Calculated properties

Q: What does r²SCAN give for RbCsSBr3I3 (No. 160)?
A: The harmonic mean of the directional hole effective masses is 0.924 m_e.